First-principles data

Q: What does PBEsol give for Ba6MoWO12 (R-3) (+2% biaxial strain in the (10-10) plane) (remark: doubtful)?
A: The hole eff. mass (directional harmonic avg.) is 4.236 mₑ.

Task: estimate the LDA result for HgCd4S3Se2 (Imm2).
Answer: hole eff. mass (directional harmonic avg.) 0.132 mₑ